DFT results

Calculations on a Cl atom (bonded to 2 Ga of the surface) of reacted SiMe3Cl (split into C3H9Si (on F) and Cl (on Ga)) on β-Ga2O3(010) fluorinated with 2.9 terminal F and 8.7 bridging F per nm² (surface concentration Γ = 0.73 nm⁻²) with r²SCAN+rVV10 (remark: the surface is metastable, as it has a lower form; other products may be lower) yield a length of the shortest bond from chlorine to surface gallium of 2.36 Å, a largest Cl(adsorbate)–Ga(surface) bond distance of 2.37 Å and a vertical offset Δz from the highest non-H atom of the pre-adsorption surface of 0.2 Å.